HSE gives nickel tellurite (Pnma) a calculated least direct gap of 3.83 eV, a density of 6.67 g/cm³ and an energy above competing phases of 58 meV/atom. HSE06+D3 predicts that HgAu₂GeTe₂Se₂ (C2) has a calculated least direct gap of 1.76 eV, a calculated band gap with spin-orbit coupling of 1.46 eV, a density of 8.56 g/cm³ and an energy above competing phases of 108 meV/atom.